Calculated properties

At the PET-OMat-S (machine-learned potential) level, caesium tin bromide (CsSnBr3) in Pm-3m (fixed CsSnI3 cell) shows a longitudinal wave speed c_L in a polycrystal of 2.030 km/s, a transverse elastic wave velocity in the polycrystal of 1.246 km/s and a θ_D from the mean sound velocity of 111.2 K.